When the neutral V_Hf defect (site 2 of 2) in CaHf₄S₈ [R3̄m, No. 166] (vs. pure elements, 26 atoms/cell) is calculated with optB88-vdW (remark: doubtful: it includes the strain energy of another functional's geometry), the defect formation enthalpy ΔHf is 5.58 eV.